With r²SCAN + SOC, we obtain for Rh2Se3 (Pbcn, No. 60) (remark: The undoped crystal's own electrons and holes change the coefficient by 10 μV/K or more up to 10²⁰ per cm³ at 300 K, up to 10²⁰ at 600 K and up to 10²¹ at 900 K, and the second set's often at heavier doping and lower temperature too. Those values, of which some even have their sign reversed, hang on the overlap, and on giving electrons and holes the same relaxation time. r2SCAN can close a real gap) a S (undoped, 600 K) of -9 μV/K and a S (undoped, 900 K) of -5 μV/K.

Calculations on Ti6Mn5Rh (Immm) with DFT (r2SCAN) yield a Curie temperature (Tc) of 788 K, a T_MF of 1000 K, a Weiss temperature θ_W of 1000 K and a spin wave (SW) bandwidth W_SW of 481 meV.

With DFT (r2SCAN), we obtain for a-Te-Ga (12 at.% Ga, balance Te) a total dielectric constant (electronic + ionic) of 30.435.

With r²SCAN+rVV10, we obtain for CaN3Sr7 (P3m1, No. 156) a V_zz(Ca) of 0.90 ×10²¹ V/m², an asymmetry parameter η of the Ca EFG tensor of 0.00, a magnitude of C_Q(Ca) of 0.888 MHz, a highest-frequency Ca NQR line of 0.190 MHz, a V_zz(N) of -0.46 ×10²¹ V/m² and an asymmetry parameter η of the N EFG tensor of 0.93.

Calculations on p-type carriers in Na2O8S2 (P-1, No. 2) with HSE06 + SOC (remark: The holes are so heavy that they may hop rather than move in bands, which the calculation assumes) yield a Seebeck coefficient S at T = 900 K and doping concentration 1e+18 cm⁻³ of 868 μV/K, a Seebeck coefficient S at T = 900 K and doping concentration 1e+19 cm⁻³ of 669 μV/K, a Seebeck coefficient S at T = 900 K and doping concentration 1e+20 cm⁻³ of 471 μV/K and a Seebeck coefficient S at T = 900 K and doping concentration 1e+21 cm⁻³ of 272 μV/K.

Calculations on CrPt3Si4Y2 (P-4m2, No. 115) with r²SCAN + SOC yield an orbital contribution to the Y magnetic moment with spins oriented along the c axis of -0.011 μ_B and an orbital contribution to the Cr magnetic moment with spins oriented along the c axis of 0.025 μ_B.

Calculations on the hexagonal C(0001)/TaN(11-20) [P-62m] interface with r²SCAN+rVV10 (remark: this method missed its lab check) yield a minimum distance across the interface d_min of 3.26 angstrom and an interfacial contact potential of -0.81 eV.

With DFT (r2SCAN), we obtain for AlPd4V (P4/mmm, No. 123) (remark: With all its spins parallel, the crystal lies 53 meV per spin above this order in r2SCAN, which is far more than in the model. So its spins don't follow the model, and none of these values can be relied on) a Weiss temperature θ_W of 63 K.

Calculations on AuGaZn2 (P21/m, No. 11) with DFT (r2SCAN) yield a V_zz(Au) of 20.3 ×10²¹ V/m², an asymmetry parameter η of the Au EFG tensor of 0.64, a magnitude of C_Q(Au) of 269 MHz and a highest-frequency Au NQR line of 143 MHz.

With r²SCAN with HSE06 band edges, we obtain for a Zn_Li center in Li2O7W2 (P-1, No. 2) (site 2i at 0.14 0.5 0.77, in the growth that favours it most) (remark: further charges may be stable) a defect formation energy E^f for a mid-gap Fermi level of -0.56 eV.

With r²SCAN+rVV10, we obtain for the BaTiSi3O9(0001)/CsAu(110) interface an ideal work of separation of 0.32 J/m².

With DFT (r2SCAN), we obtain for Au2La13 (P-1, No. 2) a V_zz(Au) of 7.83 ×10²¹ V/m², an asymmetry parameter η of the Au EFG tensor of 0.43, a magnitude of C_Q(Au) of 104 MHz and a highest-frequency Au NQR line of 53.3 MHz.

With r²SCAN + SOC, we obtain for Mn2Pd3Pt3 (Pmmm, No. 47) a Mn orbital moment for magnetization along the a axis of 0.024 μ_B and a Mn orbital magnetic moment (spin quantization axis along b) of 0.020 μ_B.

Calculations on Al3CaIr2 (Cmcm, No. 63) with DFT (r2SCAN) yield a magnitude of C_Q(Ir) of 606 MHz and a highest-frequency Ir NQR line of 303 MHz.

With DFT (r2SCAN), we obtain for CsO12Se2V3 (P63, No. 173) a root-mean-square displacement of cesium along the c axis at 298 K of 0.162 angstrom, a u_rms,⊥c(Cs, 298 K) of 0.130 angstrom, a root-mean-square displacement of vanadium along the c axis at 298 K of 0.100 angstrom, a u_rms,⊥c(V, 298 K) of 0.079 angstrom, a root-mean-square displacement of selenium along the c axis at 298 K of 0.085 angstrom and a u_rms,⊥c(Se, 298 K) of 0.097 angstrom.

With r²SCAN with HSE06 band edges, we obtain for a Ba_In center in bixbyite In2O3 (site 8a at 0 0 0) an emission linewidth at room temperature for electron capture by the 0 charge state of 0.57 eV.

With r²SCAN with HSE06 band edges, we obtain for interstitial In in Ba2In2O5 (Ima2) (in the growth that favours it most) (remark: further charges may be stable) a defect formation energy E^f for a mid-gap Fermi level of 0.53 eV.

With hybrid DFT (HSE06), we obtain for Cl3Zr (P63/mcm, No. 193) a site-resolved spin magnetic moment of Zr of 0.26 μ_B.

With r²SCAN+rVV10, we obtain for Al2MgSe3Te (P1, No. 1) a Mg RMS displacement per axis at 0 K of 0.062 angstrom, an Al RMS displacement per axis at 0 K of 0.053 angstrom, a Te RMS displacement per axis at 0 K of 0.041 angstrom and a Se RMS displacement per axis at 0 K of 0.046 angstrom.

Calculations on the 2D heterostructure MgAl2S4/Bi2Te2S with r²SCAN+rVV10 with HSE06 band edges (remark: this method failed a lab check: barrier for holes) yield a hole barrier from Bi2Te2S into MgAl2S4 of 0.372 eV.

Calculations on Co2Pd2Pt5 (P-1, No. 2) with r²SCAN + SOC yield an orbital moment μ_L of Co for spins parallel to [1 0.26 0.46] of 0.088 μ_B, an orbital moment μ_L of Pd for spins parallel to [1 0.26 0.46] of 0.004 μ_B, an orbital moment μ_L of Co for spins parallel to [0.57 1 −0.03] of 0.071 μ_B and an orbital moment μ_L of Pd for spins parallel to [0.57 1 −0.03] of 0.010 μ_B.

Calculations on InLa5Pd2 (I4/mcm, No. 140) with DFT (r2SCAN) yield an asymmetry parameter η of the Pd EFG tensor of 0.01.

Calculations on AlO4Sb (I41md, No. 109) with DFT (r2SCAN) (remark: signs depend on the cell's orientation) yield a purely electronic Pockels coefficient r33 of -0.19 pm/V.

With DD-RSH-CAM, we obtain for a Vac_Sb center in hexagonal antiperovskite Ba3NSb (remark: further charges may be stable) a transition level ε(2+/+) measured from the VBM of 0.61 eV, a transition level ε(2+/+) measured down from the CBM of 0.88 eV, a transition level ε(+/0) measured from the VBM of 1.50 eV and a transition level ε(+/0) measured down from the CBM of 0.00 eV.

Calculations on GeO3Ti (I4/m, No. 87) with r²SCAN+U + SOC yield an undoped a-axis Seebeck coefficient at 900 K of 434 μV/K and a Seebeck tensor component S_cc at 900 K without doping of -946 μV/K.

Calculations on Nb vacancy in Sr2NbN3 (C2/c) with r²SCAN with HSE06 band edges (remark: further charges may be stable) yield an emission maximum assuming radiative electron capture by a center of charge +1 of 0.73 eV.

Calculations on Pt2Y3Zn4 (C2/m, No. 12) with DFT (r2SCAN) yield a V_zz(Pt) of 33.9 ×10²¹ V/m² and an asymmetry parameter η of the Pt EFG tensor of 0.24.

With DFT (r2SCAN), we obtain for CeMn3O12Ra4 (R-3m, No. 166) a Weiss temperature θ_W of -178 K.

Calculations on Sb2S3 (C2/m) with r²SCAN + SOC (remark: The undoped crystal's own electrons and holes change the coefficient by 10 μV/K or more up to 10¹⁸ per cm³ at 900 K, and the second set's often at heavier doping and lower temperature too. Those values hang on the gap, and on giving electrons and holes the same relaxation time. r2SCAN usually makes a gap too narrow. HSE06 gives these bands a gap of 1.69 eV) yield a thermoelectric power of the undoped crystal along its lowest-resistivity direction at 600 K of -590 μV/K, an intrinsic S at T = 600 K along the principal axis with the second-largest σ of -958 μV/K and a 600 K undoped thermopower along the axis of third-highest σ of -107 μV/K.

Calculations on MoC(10-10) on a Ge4As2Te7(0001) substrate with r²SCAN+rVV10 with HSE06 band edges (remark: this method failed a lab check: a barrier's change between two metals on one substrate) yield an electron Schottky barrier of 0.15 eV.

Calculations on C2H3K2O5P (P21/c, No. 14) (at 300 K) with r²SCAN+rVV10 yield a Γ_4ph as a percentage of Γ_total for heat-carrying phonons of 12 and a coherence contribution to lattice thermal conductivity in percent of 41.

Calculations on a N_O center in ordered Ga0.25Al1.75O3 (R-3, No. 148) (site 18f at 0.0 0.16 0.25, in the growth that favours it most) with r²SCAN with HSE06 band edges yield a formation energy in the +2 charge state with the Fermi level at the valence band maximum of 0.64 eV.